DFT results

We ran r2SCAN on Ir incorporated on the Sn sublattice (Ir(Sn)) in cassiterite (SnO₂) (net spin 1 μB at charge +2 and 2 μB at charge +1) (remark: one charge would lose its carrier to a band) and found that its mass-weighted displacement ΔQ between charge states +2 and +1 is 1.27 amu^½ Å and its largest atomic displacement between the +2 and +1 charge states is 0.06 Å.

We ran rev-vdW-DF2 on the band of the Al-O stretch of OH bonded to two Al (mixed with the bend of OH bonded to two Al; 3 modes per cell) at the reacting site after the step O-H* + O-MoF5* → (O)2MoF4* + HF (earlier: MoF6 binds at O-H and loses F as HF) on hydroxylated alpha-Al₂O₃ (0001) carrying 15.3 × 10¹⁴ bridging OH/cm² (1.4 nm² cell) (remark: such values missed their lab check in r2SCAN+rVV10; the product may have lower forms; less sure, as it couples to atoms that were held) and found that its harmonic band position averaged over modes with intensities as weights is 694 1/cm.

When the SiF₃-N(SiH₃)₂ + H₃PO₄ reaction in water (Si–N bond breaking, silicon nitride cluster model) (2 further explicit waters, etchant at 1 mol/L, associative path) is calculated with LC-ωPBE-D3(BJ)/SMD//B3LYP-D4 (remark: this method missed its lab check; in ωB97M-V/SMD it lies below a neighboring minimum, so is no barrier from that side), the Gibbs energy ΔG of transition state 2 (transfer of hydrogen) relative to the infinitely separated reactants at 25 °C is 14.3 kJ mol⁻¹.

When the recoil ejection of Al from the surface of (100)-oriented aluminum with 0.8 × 10¹⁴ fluorine atoms/cm² added to its bare surface (kick along the outward normal to the Al atom, which has 8 Al-Al and 1 Al-F bonds to the surface and lies 1.16 Å below the highest atom, 1.27 nm² cell at 0 K, one trajectory after a recoil of 4.996 eV) is calculated with r²SCAN molecular dynamics, the kinetic energy of Al along the surface normal at t = 81.45 fs is 1.19 eV, the kinetic energy of Al along the surface normal at t = 102.83 fs is 0.75 eV and the kinetic energy of Al along the surface normal at t = 125.72 fs is 0.57 eV.